{"formula": "L21 GaCo2Zr", "case": "biaxially strained by +1% in the (001) plane", "xc": "DFT-PBEsol", "computed energy gap [eV]": 0.00}
{"formula": "Al3Co", "sg": "Immm", "xc": "DFT (r2SCAN)", "formation energy from the elements [eV atom⁻¹]": -0.25, "expt.": "Al3Co (phase not stated): formation enthalpy -36.4 kcal/mol (298 K)"}
{"formula": "Al7PSb6", "sg": "I-4m2", "case": "+1% uniaxial strain along [100]", "xc": "hybrid DFT (HSE06)", "volume per atom [Å3/atom]": 28.1}
{"formula": "Cd2Cu2Ba2Te5", "sg": "P1", "xc": "DFT-PBEsol", "harmonic average of the effective mass of holes over crystal directions [mₑ]": 0.343}
{"formula": "B8 BeSe", "xc": "DFT (LDA)", "volume per atom [Å3/atom]": 14.2}
{"formula": "Hg2Zn5Te7", "sg": "I-4m2", "xc": "DFT (r2SCAN)", "computed min. direct gap [eV]": 0.782}
{"formula": "CaNi4Sb2", "sg": "R-3m", "xc": "MACE-MPA-0 (machine-learned potential)", "volume per atom [Å3/atom]": 17.2}
{"formula": "TiTaRe4", "sg": "F-43m", "xc": "SOGGA", "volume per atom [Å3/atom]": 15.9}